Simulation summary

Q: What does LDA give for the hexagonal V$_4$ZnGeC$_2$(11-20) surface in No. 187 (7.3 Å slab) (remark: doubtful: it includes the strain energy of another functional's geometry)?
A: The surface formation energy is 3.13 J/m^2.

Task: estimate the MACE-MPA-0 (machine-learned potential) result for SrP3 in C2/m.
Answer: E$_{form}$ -0.66 eV atom⁻¹

Q: What does r²SCAN give for Cr substituting for Sn in ZnSnSb2 in I-42d (1 in 8) (remark: doubtful: the moment doesn't fit the electron count, so bands are partly filled on this k-mesh)?
A: The total magnetization of the cell is 2.766 μ_B and the largest atomic spin magnetic moment is 3.553 μ_B.

Q: What does HSE06 give for a neutral niobium-on-manganese antisite defect in cubic ZrNbMn$_4$ in No. 216 (24-atom simulation cell, with respect to the elemental phases) (remark: doubtful: it includes the strain energy of another functional's geometry)?
A: The defect formation enthalpy ΔH$_f$ is 0.91 eV.